First-principles data

## alpha-quartz silica (space group P3₂21, #154), Oᵢ-Hf_Si associate
HSE06 hybrid DFT results
E_bind (Fermi level at the valence band maximum, energy released on pairing): 1.79 eV
E_bind (Fermi level in the middle of the gap, energy released on pairing): 0.66 eV
E_bind (Fermi level at the conduction band minimum, energy released on pairing): 1.11 eV
E_bind (neutral pair from neutral constituents, energy released on pairing): 0.32 eV

## CaCdSbI (space group R-3m)
r2SCAN+rVV10 results
layer thickness between outermost atomic planes: 11.05 Å
single-layer strain on separation from the parent crystal: 0.0 %
bulk interlayer spacing: 14.44 Å
minimum interlayer atom–atom distance: 4.32 Å

## Sc₂Mg₂AgAu₂Zn (space group P4̄m2, #115), (001) slab, ScMg-terminated, with AgAu beneath
r2SCAN meta-GGA results
work function φ: 3.3 eV

## Ba2CaSi2O6 (space group R-3m), (0001) surface, ending in Si over Ba, from the bulk band edges
HSE06 hybrid DFT results
electron affinity: 1.3 eV

## hexagonal molybdenum ditelluride, point defect Re_Mo
r2SCAN+rVV10 with HSE06 band edges results
emission FWHM at 300 K for hole capture in charge state 0: 0.25 eV

## La₄Si₂O₇Se₃ (space group I4₁/amd, #141), point defect V_Si, in the growth that favours it most
r2SCAN with HSE06 band edges results
remark: further charges may be stable
defect formation energy ΔH_D,q (q = -2, E_F = E_V): 6.58 eV
defect formation energy ΔH_D,q (q = -4, E_F = E_V): 9.04 eV

## SrAgSF (space group P4/nmm, #129), point defect V_S
r2SCAN with HSE06 band edges results
remark: further charges may be stable; The perfect crystal gains by a distortion that a defect or a carrier set off in another calculation, so it is probably unstable at 0 K, and these numbers are for the undistorted form
ZPL of the conduction-band-to-defect transition (initial charge state +1): 1.39 eV
Franck–Condon shift for electron capture at charge +1: 0.58 eV
mean phonon energy ħω for electron capture at q = +1: 21 meV
lower bound on the Huang–Rhys factor S for electron capture in charge state +1: 27.1
classical barrier for electron capture by multiphonon emission at a center of charge +1: 0.29 eV
luminescence band maximum for radiative capture of an electron by the defect with charge +1: 0.82 eV

## cubic yttrium oxide, point defect B_Y, site 8a at 0 0 0
r2SCAN with HSE06 band edges results
remark: further charges may be stable
donor level (+/0) above E_v: 1.38 eV
donor level (+/0) below E_c: 4.28 eV

## ordered Hf₀.₅Zr₀.₅O₂ (space group Pc, #7), Sc_Hf-La_Hf associate, an ordered alloy
HSE06 hybrid DFT results
remark: the host may rearrange around La_Hf–Sc_Hf(0)
E_bind (neutral pair from neutral constituents, energy released on pairing): 1.07 eV

## Mg4ZrN4 (space group P-1), N vacancy, site 2i at 0.02 0.32 0.88, in the growth that favours it most
r2SCAN with HSE06 band edges results
remark: further charges may be stable
defect formation energy ΔH_D,q (q = +3, E_F = E_V): -3.47 eV
defect formation energy ΔH_D,q (q = +2, E_F = E_V): -2.33 eV
defect formation energy ΔH_D,q (q = +1, E_F = E_V): -1.07 eV
defect formation energy ΔH_D,q (q = 0, E_F = E_V): 1.31 eV

## Ti₂SnO₆ (space group P3̄1m, #162), point defect V_O
r2SCAN with HSE06 band edges results
remark: further charges may be stable
emission FWHM at 300 K for hole capture in charge state 0: 0.66 eV

## rhombohedral SbI3 (space group R-3), Cr on Sb's site, in equilibrium with the phases into which the crystal would decompose
r2SCAN+rVV10 with HSE06 band edges results
defect formation energy ΔH_D,q (q = 0, E_F = E_V): 0.22 eV
defect formation energy ΔH_D,q (q = -1, E_F = E_V): 1.66 eV
defect formation energy ΔH_D,q (q = -2, E_F = E_V): 4.03 eV
defect formation energy ΔH_D,q (q = -3, E_F = E_V): 6.65 eV

## diamond-cubic carbon, nickel diffusing interstitially, charge state 0
RPA+ on r2SCAN's orbitals results
activation energy for 3D migration: 0.45 eV

## zinc-blende ZnTe, tantalum diffusing interstitially, charge state +1, unpaired electrons: 2
HSE06 hybrid DFT results
remark: The search reached its limit of time before it had tried every likely hop, so a lower path is likelier than usual
migration barrier for 3D diffusion: 1.35 eV

## AlGeO₃ (space group P3̄1m, #162), point defect Cl_O
HSE06 hybrid DFT results
remark: further charges may be stable
transition level (+/-) above E_v: 3.60 eV
transition level (+/-) below E_c: 1.44 eV

## strontium hexaboride (space group Pm3̄m, #221), neutral point defect V_B, B-rich
r2SCAN meta-GGA results
unrelaxed defect formation energy: 5.49 eV
ΔM_net: 0.0 Bohr magnetons